DFT results

Ag5I2PS4 in Amm2, no. 38 (+2% biaxial strain in the (001) plane, other dimensions held) was studied in PBEsol (remark: without LO-TO splitting), where its highest zone-center phonon frequency equals 480 cm-1.

PtRhW6 in P4/mmm, no. 123 (+1% biaxial strain in the (001) plane) was studied in MACE-MPA-0 (machine-learned potential), where its volume equals 16 Å³/atom.

GeO6Ti2 in C222, no. 21 was studied in GW (G0W0 from PBE), where its calculated band gap equals 6.3 eV.

TiMoN2 in P-6m2 (-1% biaxial strain in the (0001) plane) was studied in PBEsol, where its strain normal to the (0001) plane equals 0.393 %.

Co4Hf5Ni in P4/mmm, no. 123 was studied in PET-OMat-S (machine-learned potential), where its volume equals 16 Å³/atom.

CInMn3 in Pm-3m, no. 221 (on the lattice of Ti3InC) was studied in revPBE, where its density of states within about 0.2 eV of the Fermi level equals 0.613 states/eV per atom, its spin polarisation near the Fermi level equals -48.46 % and its largest spin moment on one atom equals 3.336 μB.

Within PBEsol, CdHgTe3Zn in P3m1, no. 156 is found to have a lowest optical phonon at the zone centre (negative if imaginary) of 23.08 cm⁻¹.

Within optB88-vdW, CoNiF4 in Cmmm (+1.2% shear strain between [001] and [010]) is found to have a largest spin moment on one atom of 2.580 μB.